DFT results

transition-state theory on RPBE//r2SCAN+rVV10 gives the etch step *TiI3 + *I → TiI4(g) (the Ti is an adatom, and takes I from the terrace) on Ti(0001) at a terrace loading of 0.8 I/nm² (1.19 nm² cell) (remark: not checked against measurements; its electronic state is in doubt; r2SCAN+rVV10's magnetism here may be an artefact; the products lie above the transition state) a log10 of the rate constant of crossing the barrier in s⁻¹ (25 °C) of 5.4, a log10 of the rate constant of crossing the barrier in s⁻¹ (250 °C) of 8.5 and a log10 of the rate constant of crossing the barrier in s⁻¹ (600 °C) of 10.1.
DFT (r2SCAN) gives an extra K atom in amorphous Ir45Ta55 (relaxed from the largest voids, mean over sites) (remark: not checked against measurements; a learned potential made the glass) a solution energy (against bulk K) of 5.00 eV and a solution energy at the easiest hop's saddle (against bulk K) of 7.33 eV.